- rhombohedral HfSiC2 (R3m), pressure: 9 GPa: GGA-PBE volume 12.7 Å³ per atom
- monoclinic MoWTaP3 (Cm), -3% equibiaxial strain in (100): GGA-PBE longest distance from P to its first shell of neighbours 2.520 Å, strain normal to the (100) plane 1.829 %
- TiTaCo6 (P4/mmm): MACE-MPA-0 (machine-learned potential) elastic constant C44 142.8 GPa
- HfZr3O8 (P-4m2): PET-OMAD-S (machine-learned potential) volume 11.0 Å³ per atom
- orthorhombic Al2B2N3P (Pmm2), pressure: 0.5 GPa: rev-vdW-DF2 mean electron effective mass 0.45 electron masses
- trigonal ordered Sn0.0625Ge0.5625Si0.375 (P3m1), uniaxial strain ∥ [0001]: +1%: PET-MAD-S 1.6 (machine-learned potential) volume 22.6 Å³ per atom
- BaCdOSe (Pm): r²SCAN mean electron effective mass 0.32 electron masses
- hexagonal Cu3PSb (P-6m2): GGA-PBEsol volume 18.4 Å³ per atom